Calculated properties

We ran ωB97M-V//ωB97X-D3(BJ) on dissociative ionization of gaseous AlCl3(CO) into AlCl2(CO) + Cl⁺ + 2 e⁻ by electron impact (remark: not checked against measurements) and found that its thermochemical threshold energy at 0 K is 18.09 eV.

We ran PBE0-D3(BJ)//ωB97X-D3(BJ) on the gas-phase dissociative electron attachment e⁻ + GeMe3(OCH2CF3) → GeMe2(OCH2CF3) + CH3⁻ (remark: not checked against measurements) and found that its thermochemical threshold energy at 0 K is 3.41 eV.

When the gas-phase dissociative ionization e⁻ + Si(OMe) → Si + OCH3⁺ (rearranged) + 2 e⁻ is calculated with CCSD(T)//ωB97X-D3(BJ) (remark: not checked against measurements), the thermochemical threshold energy at 0 K is 11.69 eV.

We ran r²SCAN-D4//ωB97X-D3(BJ) on the gas-phase ion-pair formation e⁻ + Ir(acac)(C2H4) → Ir(C2H4)⁺ + acac⁻ + e⁻ (acac: acetylacetonato) (remark: not checked against measurements) and found that its thermochemical threshold energy at 0 K is 8.67 eV.

When the gas-phase ion-pair formation e⁻ + Rh(Me-amd)(C2H4) → Rh(Me-amd)⁻ + C2H4⁺ + e⁻ (Me-amd: N,N'-dimethylacetamidinato) is calculated with B2GP-PLYP-D3(BJ)//ωB97X-D3(BJ) (remark: not checked against measurements; a ground state's spin is unsure), the thermochemical threshold energy at 0 K is 12.16 eV.

When the gas-phase dissociative ionization e⁻ + YMe2(OH) → YMe(OH) + CH3⁺ + 2 e⁻ is calculated with CCSD(T)//ωB97X-D3(BJ) (remark: not checked against measurements), the thermochemical threshold energy at 0 K is 12.58 eV.

When the loss of H⁻ from CH2FCN on gas-phase electron attachment to leave neutral CHFCN (parent molecule: fluoroacetonitrile) is calculated with r²SCAN-D4//ωB97X-D3(BJ) (remark: not checked against measurements), the thermochemical threshold energy at 0 K is 2.91 eV.

When the electron-induced dipolar dissociation of gaseous YFCl2 into Cl⁻ and YFCl⁺ is calculated with ωB97M-V//ωB97X-D3(BJ) (remark: not checked against measurements), the thermochemical threshold energy at 0 K is 8.24 eV.

When the gas-phase dissociative ionization e⁻ + GeF3Cl → GeF2Cl⁺ + F + 2 e⁻ is calculated with CCSD(T)//ωB97X-D3(BJ) (remark: not checked against measurements), the thermochemical threshold energy at 0 K is 14.71 eV.

We ran CCSD(T)//ωB97X-D3(BJ) on the gas-phase dissociative ionization e⁻ + HfCl → Hf⁺ + Cl + 2 e⁻ (remark: not checked against measurements; includes a large, rough spin-orbit shift; an atom's spin-orbit lowering may be too small) and found that its thermochemical threshold energy at 0 K is 11.55 eV.

When the reaction CoBr2(g) + e⁻ → CoBr⁻(g) + Br(g) is calculated with PBE0-D3(BJ)//ωB97X-D3(BJ) (remark: not checked against measurements; a ground state's spin is unsure), the thermochemical threshold energy at 0 K is 2.17 eV.

We ran PBE0-D3(BJ)//ωB97X-D3(BJ) on the gas-phase dissociative ionization e⁻ + GeF4 → GeF3⁺ + F + 2 e⁻ (remark: not checked against measurements) and found that its thermochemical threshold energy at 0 K is 15.23 eV.

When NbH(g) + e⁻ → Nb(g) + H⁻(g) is calculated with CCSD(T)//ωB97X-D3(BJ) (remark: not checked against measurements), the thermochemical threshold energy at 0 K is 1.97 eV.

We ran r²SCAN-D4//ωB97X-D3(BJ) on dissociative ionization of gaseous CF3Cl into CF2Cl + F⁺ + 2 e⁻ by electron impact and found that its thermochemical threshold energy at 0 K is 22.62 eV.

We ran ωB97M-V//ωB97X-D3(BJ) on the gas-phase dissociative ionization e⁻ + MoCl2Br3 → MoClBr3⁺ + Cl + 2 e⁻ (remark: not checked against measurements) and found that its thermochemical threshold energy at 0 K is 10.37 eV.

We ran PBE0-D3(BJ)//ωB97X-D3(BJ) on the loss of Cl⁻ from CHFClI on gas-phase electron attachment to leave neutral CHFI (remark: not checked against measurements) and found that its thermochemical threshold energy at 0 K is -0.16 eV.